Computed values

## amorphous Si3N4 with 4.3 NH2 and 4.3 NH per nm², carrying the product of N-H* + Ru(EtCp)(dmpd) → N-Ru(EtCp)* + Hdmpd, reaction Ru(EtCp)* + H2 → RuH* + EtCpH, 1.16 nm² cell
rev-vdW-DF2//r²SCAN+rVV10 results
remark: not checked against measurements; its edge-sharing tetrahedra may be unusually reactive; one patch of a glass that a learned potential made; the precursor's own reaction is doubtful; the reference surface relaxed to a lower form; the slab has a lower form; the surface rearranged as it relaxed
ΔE_r for forming the adsorbed products from the non-interacting reactants: 0.50 eV
energy of the separated products relative to the separated reactants: 3.01 eV
gaseous product desorption energy: 2.51 eV

## the reaction CH3CH2CH* → CH3CH2C* + H* on Ru(10-15)
optB88-vdW//rev-vdW-DF2 results
remark: not checked against measurements
reaction energy for separately adsorbed reactants and products: -0.50 eV

## C96H54 model of a-C:H at 36 at% H, reaction C=C + H2O → C(OH)-CH of one molecule with one C=C bond, at one 1.37 Å bond picked for a low product, with the attacked C bonded to 1 H and 2 C, and the double bond's other C to 3 C at angles of 108° and 127° to the bond
PBE0-D3(BJ) on r²SCAN+rVV10 geometries results
remark: the same calculation in r2SCAN+rVV10 missed its lab check on reaction energies; the glass is a bond-switching model
overall reaction energy from the free gas molecule and guest-free glass to the product (negative if downhill): -0.93 eV

## the reaction Ti(CH3CH(CH3)O)(NH2)* → Ti(CH3CH(CH3)O)(NH)* + H* on N/Ti-terminated TiN(100)
r²SCAN+rVV10//rev-vdW-DF2 results
remark: this method puts whole depositions too far uphill
reaction energy for separately adsorbed reactants and products: 0.61 eV

## reaction Ni(EtCp)2* → Ni(EtCp)* + (EtCp)* on Si-terminated NiSi2(111)
rev-vdW-DF2 results
remark: this method puts whole depositions too far uphill
reaction energy for separately adsorbed reactants and products: -1.87 eV

## loss of one H atom from adsorbed CH3CH2CH2 to the surface, forming CH3CH2CH* and H*, on Al-terminated Al3Ti(110)
RPBE//rev-vdW-DF2 results
remark: not checked against measurements
reaction energy for separately adsorbed reactants and products: 0.53 eV

## dissociation of CH2CCH* into CHCCH* and H* on Si-terminated hexagonal MoSi2(10-11)
RPBE//rev-vdW-DF2 results
remark: not checked against measurements
reaction energy for separately adsorbed reactants and products: -0.11 eV

## decomposition of surface-bound HCO to surface-bound CH and oxygen adatom on Co(0001)
r²SCAN+rVV10//rev-vdW-DF2 results
remark: not checked against measurements
reaction energy for separately adsorbed reactants and products: -0.61 eV